Calculated properties

LAK on r2SCAN geometries predicts that an In atom (bonded to 5 O; to 6 O without the defect; 3.82 Å from the defect) at an O vacancy (charge +2; the missing O was bonded to 2 In and 1 Ga; nearest metals Ga at 2.1 Å, In at 2.4 Å, In at 2.8 Å, Ga at 3.5 Å and In at 3.8 Å) in a-InGaZnO$_{4}$ cooled at a rate of 270 × 10¹² K/s (remark: such values missed their lab check, which had only other elements; a learned potential made the glass; includes a lasting rearrangement of the glass) has a quadrupole coupling C_Q of ¹¹⁵In of 289 MHz.